First-principles data

Within DFT-r2SCAN, Sc3Mg2 (P4/mmm) is found to have a formation energy of -0.02 eV atom⁻¹.